Calculated properties

Compound & Space group & Case & Method & Surface energy [J m-2] \\
\hline
trigonal Mg$_5$ZnO$_6$(10$\bar{1}$0) surface & P31m & 9.9 Å thick film & MACE-MPA-0+D3(BJ) (machine-learned potential) & 1.70 \\